## intermetallic SrInGa (P$\bar{6}$m2, no. 187)
r2SCAN results
magnetic moment: 0.0 Bohr magnetons per atom

## RbNa3Mg4F12 (Pmn21)
r2SCAN results
magnetic moment: 0.0 Bohr magnetons per atom

## Ge2S3 (P-31m)
r2SCAN+rVV10 results
magnetic moment: 0.0 Bohr magnetons per atom

## ZrRh$_{2}$P$_{2}$ (zirconium rhodium phosphide) (P$\bar{3}$m1, no. 164)
r2SCAN results
magnetic moment: 0.0 Bohr magnetons per atom

## LiCuSb (P4/nmm)
r2SCAN results
magnetic moment: 0.0 Bohr magnetons per atom

## intermetallic SrCa$_{3}$Pt (Cmmm, no. 65)
r2SCAN results
magnetic moment: 0.0 Bohr magnetons per atom

## TiMo3B4 (Amm2)
r2SCAN results
magnetic moment: 0.0 Bohr magnetons per atom

## TaOs4 (I4/m)
r2SCAN results
magnetic moment: 0.0 Bohr magnetons per atom

## intermetallic HfTa$_{8}$ (I4/mmm, no. 139)
r2SCAN results
magnetic moment: 0.0 Bohr magnetons per atom

## intermetallic ScRh$_{2}$Be$_{3}$ (P6/mmm, no. 191)
r2SCAN results
remark: the magnetic order is undecided
magnetic moment: 0.1 Bohr magnetons per atom

## TlAgHfTe$_{3}$ (thallium silver hafnium telluride) (Cmc2$_{1}$, no. 36)
r2SCAN results
magnetic moment: 0.0 Bohr magnetons per atom

## intermetallic Sr$_{2}$Pb (Pnma, no. 62)
r2SCAN+rVV10 results
magnetic moment: 0.0 Bohr magnetons per atom

## Cl2 P1 Zr2 (R$\bar{3}$m, no. 166)
r2SCAN+rVV10 results
magnetic moment: 0.0 Bohr magnetons per atom

## Mo$_{3}$O$_{9}$·H$_{2}$O (P1, no. 1)
r2SCAN results
magnetic moment: 0.0 Bohr magnetons per atom

## KLiI$_{2}$ (potassium lithium iodide) (P6$_{3}$/mmc, no. 194)
r2SCAN+rVV10 results
magnetic moment: 0.0 Bohr magnetons per atom

## scandium oxychloride (R$\bar{3}$m, no. 166)
r2SCAN results
magnetic moment: 0.0 Bohr magnetons per atom

## RbKSiO3 (P21)
PBEsol results
magnetic moment: 0.0 Bohr magnetons per atom

## Br1 Cs2 F2 H1 (P4/mmm, no. 123)
r2SCAN results
magnetic moment: 0.0 Bohr magnetons per atom

## As1 H1 Sr1 (R3m, no. 160)
r2SCAN results
magnetic moment: 0.0 Bohr magnetons per atom

## Zn(NH$_{3}$)CN$_{2}$ (Cc, no. 9)
r2SCAN+rVV10 results
magnetic moment: 0.0 Bohr magnetons per atom

## NaZn3GaO5 (P1)
r2SCAN results
magnetic moment: 0.0 Bohr magnetons per atom

## Cd1 N2 Si1 (I$\bar{4}$2d, no. 122)
HSE06 results
magnetic moment: 0.0 Bohr magnetons per atom

## beryllium (P6$_{3}$/mmc, no. 194)
r2SCAN results
magnetic moment: 0.0 Bohr magnetons per atom

## cadmium diphosphide (I4$_{1}$22, no. 98)
r2SCAN+rVV10 results
magnetic moment: 0.0 Bohr magnetons per atom